| compound | functional | remark | result |
|---|---|---|---|
| glassy aluminum titanium tellurium oxide (Al/(Al+Ti+Te) = 0.34, Ti/(Al+Ti+Te) = 0.13) | r²SCAN with HSE06's shift | a learned potential made the glass | calculated Tauc band gap 3.70 eV; index of refraction at 633 nm 2.006 |
| amorphous Ta78Hf13Ti9 oxide | r²SCAN with HSE06's shift | a learned potential made the glass | calculated Tauc band gap 4.62 eV; index of refraction at 633 nm 2.098 |
| glassy Ge-Se-Te (38 at.% Se and 23 at.% Te, balance Ge) | r²SCAN with HSE06's shift | a learned potential made the glass; this method failed a lab check: Tauc gap, between like materials | calculated Tauc band gap 0.866 eV |
| glassy aluminum magnesium hafnium oxide (Mg/(Al+Mg+Hf) = 0.24, Hf/(Al+Mg+Hf) = 0.06) | r²SCAN with HSE06's shift | a learned potential made the glass | calculated Tauc band gap 5.64 eV; index of refraction at 633 nm 1.712 |
| glassy titanium gallium tantalum oxide (Ga/(Ti+Ga+Ta) = 0.23, Ta/(Ti+Ga+Ta) = 0.08) | r²SCAN with HSE06's shift | a learned potential made the glass | calculated Tauc band gap 4.13 eV; index of refraction at 633 nm 2.265 |
| glassy HfZrAlON (22.3 at.% Hf, 11.6 at.% Zr, 4.6 at.% Al, 35 at.% O and 26.4 at.% N) | r²SCAN with HSE06's shift | a learned potential made the glass | calculated Tauc band gap 3.45 eV; index of refraction at 633 nm 2.426 |
| glassy Se-Ge-Sn (16 at.% Ge and 10 at.% Sn, balance Se) | r²SCAN with HSE06's shift | a learned potential made the glass; this method failed a lab check: Tauc gap, between like materials | calculated Tauc band gap 1.62 eV |
| glassy zirconium tantalum oxide (Ta/(Zr+Ta) = 0.32) | r²SCAN with HSE06's shift | a learned potential made the glass | calculated Tauc band gap 4.83 eV; index of refraction at 633 nm 2.188 |
| amorphous Ta66Si26Nb8 oxide | r²SCAN with HSE06's shift | a learned potential made the glass | calculated Tauc band gap 4.69 eV; index of refraction at 633 nm 1.941 |
| glassy silicon barium boron oxide (Ba/(Si+Ba+B) = 0.32, B/(Si+Ba+B) = 0.12) | r²SCAN with HSE06's shift | a learned potential made the glass | calculated Tauc band gap 6.14 eV; index of refraction at 633 nm 1.618 |
| glassy aluminum hafnium tantalum oxide (Hf/(Al+Hf+Ta) = 0.37, Ta/(Al+Hf+Ta) = 0.06) | r²SCAN with HSE06's shift | a learned potential made the glass | calculated Tauc band gap 5.48 eV; index of refraction at 633 nm 1.872 |
| glassy Hf-Ge-O (cation ratio Hf:Ge = 92:8) | r²SCAN with HSE06's shift | a learned potential made the glass | calculated Tauc band gap 5.42 eV; index of refraction at 633 nm 2.079 |
| glassy yttrium titanium lanthanum oxide (Ti/(Y+Ti+La) = 0.18, La/(Y+Ti+La) = 0.14) | r²SCAN with HSE06's shift | a learned potential made the glass | calculated Tauc band gap 4.73 eV; index of refraction at 633 nm 2.048 |
| amorphous As45Ge18Te37 | r²SCAN with HSE06's shift | a learned potential made the glass; this method failed a lab check: Tauc gap, between like materials | calculated Tauc band gap 0.645 eV |
| glassy tantalum barium oxide (Ba/(Ta+Ba) = 0.38) | r²SCAN with HSE06's shift | a learned potential made the glass | calculated Tauc band gap 5.10 eV; index of refraction at 633 nm 1.922 |
| glassy germanium silicon tellurium oxide (Ge$_{0.73}$Si$_{0.19}$Te$_{0.08}$O$_2$) | r²SCAN with HSE06's shift | a learned potential made the glass | calculated Tauc band gap 5.00 eV; index of refraction at 633 nm 1.648 |
| amorphous Ta53Ti47 oxide | r²SCAN with HSE06's shift | a learned potential made the glass | calculated Tauc band gap 4.27 eV; index of refraction at 633 nm 2.223 |
| glassy tantalum gallium oxide (Ga/(Ta+Ga) = 0.27) | r²SCAN with HSE06's shift | a learned potential made the glass | calculated Tauc band gap 4.80 eV; index of refraction at 633 nm 2.013 |